Calculated properties

Ba8PtN2 in C2/m by r2SCAN+rVV10 (remark: metallic, and in good metals electrons carry most of the heat) → ratio of bulk to shear moduli (K/G) 2.15, longitudinal acoustic velocity 1.81 km s⁻¹, shear wave velocity 0.97 km s⁻¹, average speed of sound 1.08 km s⁻¹, θ_Debye 87 K, κ_ph,min 0.15 W/(m K)
MgCrON in P4/mmm by r²SCAN → ρ × λ (worst axis) 273 ×10⁻¹⁶ Ω m²
PdZrTe2 in P3m1 by r2SCAN+rVV10 → 5p orbital population per Te atom (occupied states) 4.4, occupied Te 5p band center relative to the valence band maximum -3.33 eV
C20H22N2NiO10S2 in P-1 by r2SCAN+rVV10 → mean atoms-in-molecules (AIM) basin volume for N 12.1 Å³, mean atoms-in-molecules (AIM) basin volume for H 4.7 Å³, mean atoms-in-molecules (AIM) basin volume for Ni 8.9 Å³, mean atoms-in-molecules (AIM) basin volume for C 10.4 Å³, mean atoms-in-molecules (AIM) basin volume for O 17.6 Å³, mean atoms-in-molecules (AIM) basin volume for S 5.1 Å³